First-principles data

orthorhombic ordered Ga₀.₂₅Al₀.₇₅Sb in Amm2, no. 38 | PET-OMat-S (machine-learned potential) | formation energy from the elements: -0.1 eV atom⁻¹